{"compound": "ordered In0.25Ga0.75Se", "space_group": "P3m1", "method": "HSE06 hybrid DFT", "calculated E_gap [eV]": 1.35}